Computed values

| Compound | Symmetry | Theory | Remark | Hole mass (harmonic mean over directions) [m_e] |
|---|---|---|---|---|
| Li8SnO6 | R-3 | TASK | doubtful | 2.219 |